Simulation summary

chalcopyrite copper gallium ditelluride, Zr dopant on a Cu site, 1/8 substitution; GGA-PBEsol (remark: doubtful: the moment doesn't fit the electron count, so bands are partly filled on this k-mesh); total magnetic moment per cell: 1.59 μB; largest local spin magnetic moment μ_spin: 0.532 μB
chalcopyrite zinc germanium diarsenide, Ta dopant on a Zn site, 1/8 substitution; r²SCAN (remark: doubtful: the moment doesn't fit the electron count, so bands are partly filled on this k-mesh); total magnetic moment per cell: 1.594 μB; largest local spin magnetic moment μ_spin: 0.814 μB
Cd₆Se₅Te (No. 6), As dopant on a Se site (site 3 of 5), 1/10 substitution; r²SCAN (remark: doubtful); total magnetic moment per cell: 0.332 μB; largest local spin magnetic moment μ_spin: 0.093 μB
V5Pd7 (C2/m), neutral B interstitial, 36-atom cell; GGA-PBEsol (remark: doubtful); total magnetic moment per cell: 0.246 μB; largest local spin magnetic moment μ_spin: 0.111 μB
GaS (R-3m), V substituting for S, 12.5% V; DFT-LDA; total magnetic moment per cell: 0.968 μB; largest local spin magnetic moment μ_spin: 0.848 μB
Na₁₀Sn₁₂Sr (No. 217), neutral Na-on-Sn antisite defect, cell size N_atoms = 46; HSE; total magnetic moment per cell: 1 μB
LiNbO3-type zinc tin trioxide, Ca dopant on a Sn site, 1/8 substitution; DFT-LDA; total magnetic moment per cell: 1.999 μB; largest local spin magnetic moment μ_spin: 0.163 μB
BiNa₂O₆Ta (No. 146), Ge dopant on a Bi site, 1/4 substitution; r²SCAN; total magnetic moment per cell: 1 μB; largest local spin magnetic moment μ_spin: 0.112 μB
3C-aluminium nitride, Zn dopant on an Al site, 1/27 substitution; GAM; total magnetic moment per cell: 1 μB; largest local spin magnetic moment μ_spin: 0.127 μB
In4Ga3PAs6 (P1), neutral In vacancy (site 1 of 4), 28-atom cell; BLYP (remark: doubtful); total magnetic moment per cell: 0.481 μB; largest local spin magnetic moment μ_spin: 0.141 μB
half-Heusler GePtTi, Co dopant on a Ti site, 1/8 substitution; PBEsol+SOC (remark: doubtful: the moment doesn't fit the electron count, so bands are partly filled on this k-mesh); total magnetic moment per cell: 3.788 μB; largest local spin magnetic moment μ_spin: 2.141 μB; maximum on-site orbital magnetic moment (absolute value): 0.182 μB
FeTeTi (No. 216), Cl dopant on a Te site, 1/16 substitution; GGA-PBEsol (remark: doubtful: the moment doesn't fit the electron count, so bands are partly filled on this k-mesh); total magnetic moment per cell: 0.556 μB; largest local spin magnetic moment μ_spin: 0.050 μB
Mg3BN3 (P4/mmm), C substituting for N (6-fold site), 1 in 24; BLYP; total magnetic moment per cell: 1 μB; largest local spin magnetic moment μ_spin: 0.259 μB
OsCl₄ (osmium(IV) chloride) (No. 65), vanadium dopant on an Os site, 1/6 substitution; DFT-LDA; total magnetic moment per cell: 0.995 μB; largest local spin magnetic moment μ_spin: 1.122 μB
Gd2Hf2O7 (Fd-3m), In substituting for Hf, 1 in 8; GGA-PBEsol; total magnetic moment per cell: 55 μB; largest local spin magnetic moment μ_spin: 6.852 μB
Cd₃Hg₃S₄Se₂ (No. 156), neutral Cd monovacancy (next to 3 S and 1 Se), cell size N_atoms = 36; r²SCAN (remark: doubtful: the moment doesn't fit the electron count, so bands are partly filled on this k-mesh); total magnetic moment per cell: 0.874 μB; largest local spin magnetic moment μ_spin: 0.103 μB